InGaZnO₄ (amorphous, low density, 4.75 g/cm³), O atom (neighbours Ga at 1.84 Å (which has 4 O), Zn at 1.89 Å (3 O), In at 2.09 Å (4 O); 2.82 Å from the defect) at an O vacancy (charge +2; the missing O was bonded to 1 In, 1 Ga and 1 Zn; nearest metals In at 2.3 Å, Zn at 2.4 Å, Ga at 2.7 Å, Zn at 2.9 Å and Zn at 3.5 Å), broadening = 1 eV, energy calibrated to expt. ZnO peak
functional: LAK with a full core hole on r²SCAN geometries
remark: such values missed their lab check; a learned potential made the glass; includes a lasting rearrangement of the glass
oxygen K-edge XAS onset (0.25 Mb cross-section threshold): 531.94 eV
intensity-weighted mean energy of the O K-edge absorption (528–548 eV): 538.54 eV
energy position of peak 1 of 3 in the O K-edge X-ray absorption near-edge structure: 533.0 eV
energy of the 2nd of 3 peaks in the O K-edge XANES: 535.4 eV
hν at O K-edge XAS peak 3 of 3: 537.4 eV

OH-terminated amorphous SiO₂ (4.1 OH nm⁻²), reaction O-H* + SiH2(NEt2)2 → O-SiH(NEt2)2* + H2 (SiH2(NEt2)2 = bis(diethylamino)silane), at a gas pressure of 10 Pa, in a 1.45 nm² simulation cell
functional: transition-state theory on rev-vdW-DF2//r²SCAN+rVV10
remark: this method missed its lab check on sticking probabilities; one patch of a glass that a learned potential made; the adsorbed and transition states count from slightly different forms of the surface; the slab has a lower form; with estimated vibrations
log10 of net reaction events per site per second at 150 °C, disregarding competing reactions: -7.8
log10 of net reaction events per site per second at 250 °C, disregarding competing reactions: -7.1
log10 of net reaction events per site per second at 350 °C, disregarding competing reactions: -6.6
log10 of net reaction events per site per second at 450 °C, disregarding competing reactions: -6.3